DFT results

crystal; symmetry; case; method; remark; result
hexagonal tantalum mononitride; P-6m2, hexagonal; La(Ta); optB86b-vdW on r2SCAN geometries; "not checked against measurements; a structure wasn't relaxed in its final electronic state; may not be converged with the cell's size"; defect formation energy of dissolved La, chemical potentials fixed by bulk La and bulk Ta 4.55 eV
an extra W atom in amorphous HfO2; -; charge +6, Fermi level at mid-gap, mean over cells' lowest sites; DD-PBE0 on r2SCAN geometries; "not checked against measurements; a learned potential made the glass"; solution energy with a gas-phase W atom as reference -6.78 eV
added Zn atom in a-Ni₅₀Ta₅₀; -; largest interstitial voids as initial sites, relaxed, arithmetic mean over sites; PBEsol on r2SCAN geometries; "not checked against measurements; a learned potential made the glass"; "solution energy with bulk zinc as the reference state 0.67 eV; solution energy at the transition state of the lowest-barrier hop (bulk Zn reference) 1.86 eV"
RhSi; Pnma; In on Si's site; RPBE on r2SCAN geometries; not checked against measurements; defect formation energy of dissolved In, chemical potentials fixed by bulk In and bulk Si 1.96 eV
La_i in Si-rich a-SiN:H with 13 at.% H; -; in charge state +1, E_F = (E_VBM + E_CBM)/2, averaged over the most favourable site per cell; PBEsol on r2SCAN geometries; "not checked against measurements; the glass is a bond-switching model"; "solution energy with bulk lanthanum as the reference state -1.28 eV; solution energy with a gas-phase La atom as reference -6.03 eV"
V2N; P-31m; Re on V's site, rich limits set by the pure elements or spontaneous vacancies, ignoring other compounds; RPBE on r2SCAN geometries; not checked against measurements; "dissolution energy of Re from bulk Re (V-rich) 1.68 eV; dissolution energy of Re from bulk Re (N-rich) 0.41 eV"
cubic trinickel silicide; Pm-3m, cubic; Li(Ni), rich limits from the elemental reference phases or the onset of spontaneous vacancy formation, neglecting secondary compound phases; PBEsol on r2SCAN geometries; not checked against measurements; "dissolution energy of Li from bulk Li (Ni-rich) 0.40 eV; dissolution energy of Li from bulk Li (Si-rich) -0.31 eV"
hexagonal Al1 C1 Ti2; P6₃/mmc, hexagonal; Ga(Ti); PBEsol on r2SCAN geometries; not checked against measurements; defect formation energy of dissolved Ga, chemical potentials fixed by bulk Ga and bulk Ti 2.93 eV
orthorhombic dinickel silicide; Pnma, orthorhombic; Clᵢ, Cl incorporated from HCl with loss of H₂, at its preferred site coordinated to 4 Ni and 2 Si; PBEsol on rescaled r2SCAN geometries; "not checked against measurements; the small cell strains the interstitial, raising its energy"; "solution energy without ZPE correction 6.62 eV; ΔE_sol (with r2SCAN ZPE correction) 6.62 eV"
hexagonal molybdenum phosphide; P-6m2, hexagonal; one O atom captured by the Mo monovacancy, O adjacent to 2 Mo and 4 P, including the cost of creating the Mo vacancy, relative to gas-phase O₂ and pure molybdenum; PBEsol on rescaled r2SCAN geometries; not checked against measurements; "solution energy without ZPE correction 1.61 eV; ΔE_sol (with r2SCAN ZPE correction) 1.64 eV"
added V atom in a-Ta₄N; -; largest interstitial voids as initial sites, relaxed, arithmetic mean over sites; RPBE on r2SCAN geometries; "not checked against measurements; a learned potential made the glass"; solution energy with bulk vanadium as the reference state -0.04 eV
orthorhombic molybdenum mononitride; Pnma, orthorhombic; Rh(N), rich limits from the elemental reference phases or the onset of spontaneous vacancy formation, neglecting secondary compound phases; optB86b-vdW on r2SCAN geometries; "not checked against measurements; the perfect host can distort, which makes this less sure"; "dissolution energy of Rh from bulk Rh (Mo-rich) 4.66 eV; dissolution energy of Rh from bulk Rh (N-rich) 5.74 eV"
RuSi; Pm-3m; Re on Si's site, rich limits set by the pure elements or spontaneous vacancies, ignoring other compounds; r2SCAN meta-GGA; "not checked against measurements; may not be converged with the cell's size"; "dissolution energy of Re from bulk Re (Ru-rich) 3.06 eV; dissolution energy of Re from bulk Re (Si-rich) 3.33 eV"
orthorhombic iridium monosilicide; Pnma, orthorhombic; Arᵢ, most stable site, Ar next to 4 Ir and 5 Si, host Si/Ir displaced off the lattice sites, Ar taken from Ar gas; RPBE on rescaled r2SCAN geometries; "not checked against measurements; the small cell strains the interstitial, raising its energy"; "solution energy without ZPE correction 8.05 eV; ΔE_sol (with r2SCAN ZPE correction) 8.09 eV"
added Ge atom in a-NbN; -; largest interstitial voids as initial sites, relaxed, arithmetic mean over sites; r2SCAN meta-GGA; "not checked against measurements; a learned potential made the glass; the glass settled further at some sites"; solution energy with bulk germanium as the reference state 1.28 eV
Al3Sc; Pm-3m; Re on Sc's site; r2SCAN meta-GGA; not checked against measurements; defect formation energy of dissolved Re, chemical potentials fixed by bulk Re and bulk Sc 2.56 eV
tetragonal Al1 N2 Ti1; I4₁/amd, tetragonal; one B atom captured by the Al monovacancy, CN = 3 (N) around B, one Ti moved to an Al site, incl. vacancy formation, B ref. α-rhombohedral B, removed Al ref. pure element; RPBE on rescaled r2SCAN geometries; not checked against measurements; solution energy without ZPE correction 2.19 eV
orthorhombic titanium disilicide; Cmcm, orthorhombic; one N atom captured by the Ti monovacancy, N with 3 Si and 1 Ti neighbors, incl. vacancy formation, μ_N from NH₃ with H₂ released, μ_Ti from pure Ti; r2SCAN+rVV10 on rescaled r2SCAN geometries; not checked against measurements; "solution energy without ZPE correction 3.94 eV; ΔE_sol (with r2SCAN ZPE correction) 3.53 eV"
orthorhombic zirconium disilicide; Cmcm, orthorhombic; Moᵢ; PBEsol on r2SCAN geometries; not checked against measurements; E_sol(Mo) vs. bulk Mo 1.59 eV
cubic tungsten mononitride; Pm-3m, cubic; Rh(N), rich limits from the elemental reference phases or the onset of spontaneous vacancy formation, neglecting secondary compound phases; r2SCAN meta-GGA; not checked against measurements; "dissolution energy of Rh from bulk Rh (W-rich) 2.80 eV; dissolution energy of Rh from bulk Rh (N-rich) 3.75 eV"
cubic purple gold; Fm-3m, cubic; Pt(Al), rich limits from the elemental reference phases or the onset of spontaneous vacancy formation, neglecting secondary compound phases; optB86b-vdW on r2SCAN geometries; not checked against measurements; "dissolution energy of Pt from bulk Pt (Au-rich) -0.19 eV; dissolution energy of Pt from bulk Pt (Al-rich) 0.47 eV"
orthorhombic nickel monosilicide; Pnma, orthorhombic; Bi(Si); RPBE on r2SCAN geometries; not checked against measurements; defect formation energy of dissolved Bi, chemical potentials fixed by bulk Bi and bulk Si 2.77 eV
added B atom in a-Ta₄₀W₃₅Si₂₅; -; largest interstitial voids as initial sites, relaxed, arithmetic mean over sites; RPBE on r2SCAN geometries; "not checked against measurements; a learned potential made the glass; the glass settled further at some sites"; solution energy with bulk boron as the reference state -0.49 eV
added Au atom in a-Si₂N₂O; -; in charge state +1, E_F = (E_VBM + E_CBM)/2, averaged over the most favourable site per cell; PBEsol on r2SCAN geometries; "not checked against measurements; a learned potential made the glass"; "solution energy with bulk gold as the reference state 2.53 eV; solution energy with a gas-phase Au atom as reference -1.20 eV"